DFT results

initially bare W(110), then modified (added H: 4.7 per nm²), recoil ejection of WH from the surface, kick along the outward normal to the group WH as a whole with ligands that it shared with its neighbours, which has 10 W-W, 1 W-H and 2 H-W bonds to the surface and whose W lies 1.11 Å below the highest atom, 0.85 nm² cell at 0 K, one trajectory after a recoil of 11.4 eV, the departing fragment being the kicked atoms with any ligands that hung on them, less any that have broken away
functional: r2SCAN molecular dynamics
F_restore on the departing fragment, t = 164.76 fs: 0.77 eV/Å
F_restore on the departing fragment, t = 217.18 fs: 0.37 eV/Å
F_restore on the departing fragment, t = 277.25 fs: 0.25 eV/Å

(111) surface of aluminum, initially bare, with 1.2 hydrogen atoms added per square nanometer, recoil ejection of AlH from the surface, kick along the outward normal to the group AlH as a whole, which has 9 Al-Al and 2 H-Al bonds to the surface and whose Al lies 0.86 Å below the highest atom, 0.83 nm² cell at 0 K, one trajectory after a recoil of 4.734 eV, the departing fragment being the kicked atoms with any ligands that hung on them, less any that have broken away
functional: r2SCAN molecular dynamics
F_restore on the departing fragment, t = 9.24 fs: 1.13 eV/Å
F_restore on the departing fragment, t = 19.11 fs: 1.04 eV/Å
F_restore on the departing fragment, t = 29.6 fs: 1.19 eV/Å
F_restore on the departing fragment, t = 40.8 fs: 0.50 eV/Å
F_restore on the departing fragment, t = 52.83 fs: 1.17 eV/Å
F_restore on the departing fragment, t = 65.39 fs: 1.44 eV/Å

initially bare amorphous HfO₂, with O replaced by 2 F at 2.5 per nm², recoil ejection of HfF from the surface, 17.18 eV recoil of HfF as a whole along the outward surface normal, 2 Hf-O and 2 Hf-F bonds to the surface, Hf 1.83 Å below the highest atom, 1.19 nm² cell, 0 K, single trajectory, departing fragment = kicked atoms plus any ligands still attached, minus any atoms that broke away
functional: r2SCAN molecular dynamics
remark: a learned potential made the glass
F_restore on the departing fragment, t = 144.86 fs: 3.05 eV/Å
F_restore on the departing fragment, t = 177.14 fs: 2.12 eV/Å

(0001) surface of ruthenium, initially bare, with 1.3 oxygen atoms added per square nanometer, recoil ejection of RuO from the surface, outward-normal kick to the whole RuO group incl. shared ligands, 9 Ru-Ru and 2 O-Ru bonds to the surface, Ru 1.09 Å below the highest atom, 0.76 nm² cell, 0 K, single trajectory at 10.3 eV recoil, departing fragment = kicked atoms plus ligands still attached, minus any that broke away
functional: r2SCAN molecular dynamics
F_restore on the departing fragment, t = 167.72 fs: -0.86 eV/Å

rearranged form of amorphous InGaZnO4 with OH, then modified (added HCl: 3.4 per nm²), recoil ejection of ZnCl from the surface, kick along the outward normal to the group ZnCl as a whole, which has 2 Zn-O bonds to the surface and whose Zn lies 1.08 Å below the highest atom, 1.16 nm² cell at 0 K, one trajectory after a recoil of 5.227 eV, the departing fragment being the kicked atoms with any ligands that hung on them, less any that have broken away
functional: r2SCAN molecular dynamics
remark: may be off, as the trajectory didn't conserve energy well; a learned potential made the glass
F_restore on the departing fragment, t = 16.3 fs: 1.99 eV/Å
F_restore on the departing fragment, t = 34.3 fs: 2.77 eV/Å
F_restore on the departing fragment, t = 56.8 fs: 2.44 eV/Å
F_restore on the departing fragment, t = 85.3 fs: 0.41 eV/Å
F_restore on the departing fragment, t = 121.3 fs: 1.28 eV/Å
F_restore on the departing fragment, t = 167.8 fs: 1.23 eV/Å

initially bare Si(100), with buckled dimers (p(2×2)), then modified (added HCl: 6.8 per nm²), recoil ejection of Cl from the surface, kick along the outward normal to the Cl atom, which has 1 Cl-Si bond to the surface and is outermost, 1.18 nm² cell at 0 K, one trajectory after a recoil of 4.811 eV, the departing fragment being the kicked atoms with any ligands that hung on them, less any that have broken away
functional: r2SCAN molecular dynamics
F_restore on the departing fragment, t = 10.19 fs: 1.93 eV/Å
F_restore on the departing fragment, t = 22.07 fs: 2.47 eV/Å
F_restore on the departing fragment, t = 35.23 fs: 2.61 eV/Å
F_restore on the departing fragment, t = 57.23 fs: 2.76 eV/Å
F_restore on the departing fragment, t = 116.63 fs: 1.38 eV/Å
F_restore on the departing fragment, t = 233.23 fs: -0.05 eV/Å

1L MoS₂ with 2.9 Cl_S substitutions per nm², recoil ejection of Mo from the surface, kick along the outward normal to the Mo atom, which has 4 Mo-S and 2 Mo-Cl bonds to the surface and lies 1.90 Å below the highest atom, 1.40 nm² cell at 0 K, one trajectory after a recoil of 12.14 eV, the departing fragment being the kicked atoms with any ligands that hung on them, less any that have broken away
functional: r2SCAN molecular dynamics
F_restore on the departing fragment, t = 10.57 fs: 9.47 eV/Å
F_restore on the departing fragment, t = 24.7 fs: 7.73 eV/Å
F_restore on the departing fragment, t = 45.03 fs: 1.48 eV/Å
F_restore on the departing fragment, t = 69.27 fs: 0.24 eV/Å
F_restore on the departing fragment, t = 94.61 fs: -0.61 eV/Å
F_restore on the departing fragment, t = 115.48 fs: 0.79 eV/Å